According to r2SCAN, cleavage on the (100) plane of hafnium nitride (Fm-3m) (cleaved between atomic layers 2.26 Å apart, each surface terminated by both Hf and N) has a rigid decohesion energy at an opening of 0.15 Å of 0.191 J/m2, a rigid decohesion energy at an opening of 0.3 Å of 0.613 J/m2, a rigid decohesion energy at an opening of 0.45 Å of 1.106 J/m2, a rigid decohesion energy at an opening of 0.6 Å of 1.585 J/m2, a rigid decohesion energy at an opening of 0.8 Å of 2.140 J/m2 and a rigid decohesion energy at an opening of 1.05 Å of 2.654 J/m2.
According to r2SCAN, cleavage through a sheet of Ag on Al sites in the (111) plane of Al (Fm-3m) (3.63 Ag per nm² or 1 per 4 primitive cells of the plane, neutral cell, cut between atomic planes 2.30 Å apart) has a rigid decohesion energy at an opening of 0.25 Å of 0.146 J/m2, a rigid decohesion energy at an opening of 0.45 Å of 0.377 J/m2, a rigid decohesion energy at an opening of 0.65 Å of 0.619 J/m2, a rigid decohesion energy at an opening of 0.9 Å of 0.880 J/m2, a rigid decohesion energy at an opening of 1.4 Å of 1.240 J/m2 and a rigid decohesion energy at an opening of 2.2 Å of 1.522 J/m2.
According to r2SCAN, cleavage on the (100) plane of MoSi2 (I4/mmm) (C11b structure, cut between atomic planes 1.60 Å apart, with Mo and Si outermost on both sides) has a rigid decohesion energy at an opening of 1.4 Å of 4.418 J/m2, a rigid decohesion energy at an opening of 1.9 Å of 5.120 J/m2, a rigid decohesion energy at an opening of 2.6 Å of 5.592 J/m2, a rigid decohesion energy at an opening of 3.6 Å of 5.844 J/m2 and a decohesion energy for complete rigid separation of 5.937 J/m2.
According to r2SCAN, cleavage through a sheet of interstitial H in the (10-10) plane of aluminum nitride (P6<sub>3</sub>mc) (wurtzite, 3.24 H atoms/nm² (1 per 2 primitive surface cells), charge-neutral supercell, cleaved across an interlayer spacing of 1.79 Å, both faces terminated by Al and N) has a rigid decohesion energy at an opening of 0.25 Å of 0.544 J/m2, a rigid decohesion energy at an opening of 0.45 Å of 1.334 J/m2, a rigid decohesion energy at an opening of 0.65 Å of 2.145 J/m2, a rigid decohesion energy at an opening of 0.9 Å of 3.035 J/m2, a rigid decohesion energy at an opening of 1.4 Å of 4.245 J/m2 and a rigid decohesion energy at an opening of 2.2 Å of 5.052 J/m2.
According to r2SCAN, cleavage on the (110) plane of GaAs (F-43m) (cut between atomic planes 2.00 Å apart, with Ga and As outermost on both sides) has a rigid decohesion energy at an opening of 0.15 Å of 0.064 J/m2, a rigid decohesion energy at an opening of 0.3 Å of 0.228 J/m2, a rigid decohesion energy at an opening of 0.45 Å of 0.447 J/m2, a rigid decohesion energy at an opening of 0.6 Å of 0.690 J/m2, a rigid decohesion energy at an opening of 0.67 Å of 0.806 J/m2 and a rigid decohesion energy at an opening of 0.8 Å of 1.017 J/m2.
According to r2SCAN, cleavage through a sheet of P on Si sites in the (100) plane of Si (Fd-3m) (1.69 P per nm² or 1 per 4 primitive cells of the plane, neutral cell, cut between atomic planes 1.36 Å apart) has a rigid decohesion energy at an opening of 0.25 Å of 0.248 J/m2, a rigid decohesion energy at an opening of 0.45 Å of 0.733 J/m2, a rigid decohesion energy at an opening of 0.65 Å of 1.357 J/m2, a rigid decohesion energy at an opening of 0.9 Å of 2.122 J/m2, a rigid decohesion energy at an opening of 1.4 Å of 3.205 J/m2 and a rigid decohesion energy at an opening of 2.2 Å of 3.994 J/m2.
At the r2SCAN level, cleavage on the (311) plane of titanium carbide (Fm-3m) (cleaved between atomic layers 0.65 Å apart, one surface C-terminated and the other Ti-terminated) (remark: r2SCAN probably overstates the clean faces' magnetism) shows a rigid decohesion energy at an opening of 1.4 Å of 5.838 J/m2, a rigid decohesion energy at an opening of 1.9 Å of 7.154 J/m2, a rigid decohesion energy at an opening of 2.6 Å of 8.091 J/m2, a rigid decohesion energy at an opening of 3.6 Å of 8.588 J/m2 and a decohesion energy for complete rigid separation of 8.867 J/m2.
According to r2SCAN, cleavage through a sheet of Hf on Cu sites in the (111) plane of copper (Fm-3m) (hafnium sheet concentration 4.52/nm², equivalent to 1 in every 4 primitive planar cells, neutral supercell, split at an interlayer distance of 2.06 Å) has a rigid decohesion energy at an opening of 2.2 Å of 2.707 J/m2 and a decohesion energy for complete rigid separation of 2.956 J/m2.